Calculated properties

compound; theory; remark; work of separation [J/m²]
Ir(100) grown on SnF3(100); r²SCAN+rVV10; this method failed a lab check: work of separation; 0.55